Task: estimate the PBEsol result for polar orthorhombic (Pca21) ZrO2 with Ge on 6.25% of the cation sites (clamped to the polar phase's (111) plane at +1% biaxial strain, in its own lowest orientation, one quasi-random Zr30Ge2O64 cell) (remark: not checked against measurements).
Answer: short lattice constant of the pseudocubic cell 5.041 angstrom, intermediate pseudocubic lattice parameter 5.064 angstrom and largest of the three pseudocubic cell lengths 5.311 angstrom

Q: What does r2SCAN give for ZrO2 (polar orthorhombic Pca2₁) doped with Sc on 6.25% of the cation sublattice and charge-balanced by vacancies on 1.56% of O sites (in-plane lattice fixed to the polar phase's (001) plane at -2% biaxial strain, most stable orientation of this phase, one Zr30Sc2O63 special quasirandom structure) (remark: not checked against measurements)?
A: The short lattice constant of the pseudocubic cell is 4.969 angstrom, the intermediate pseudocubic lattice parameter is 5.171 angstrom and the largest of the three pseudocubic cell lengths is 5.299 angstrom.

Task: estimate the PBEsol result for P42/nmc tetragonal Hf0.5Zr0.5O2, Mg on 3.12% of cation sites, compensating O vacancies on 1.56% of O sites (in-plane lattice fixed to the polar phase's (111) plane at +1% biaxial strain, most stable orientation of this phase, one Zr16Hf15MgO63 special quasirandom structure) (remark: not checked against measurements; the tetragonal cell is distorted, and is tetragonal only on average).
Answer: short lattice constant of the pseudocubic cell 5.063 angstrom, intermediate pseudocubic lattice parameter 5.082 angstrom and largest of the three pseudocubic cell lengths 5.174 angstrom

Q: What does r2SCAN give for P42/nmc tetragonal Hf0.5Zr0.5O2, Sr on 6.25% of cation sites, compensating O vacancies on 3.12% of O sites (in-plane lattice fixed to the polar phase's (111) plane at +2% biaxial strain, most stable orientation of this phase, one Hf15Zr15Sr2O62 special quasirandom structure) (remark: not checked against measurements; the tetragonal cell is distorted, and is tetragonal only on average)?
A: The short lattice constant of the pseudocubic cell is 5.127 angstrom, the intermediate pseudocubic lattice parameter is 5.197 angstrom and the largest of the three pseudocubic cell lengths is 5.205 angstrom.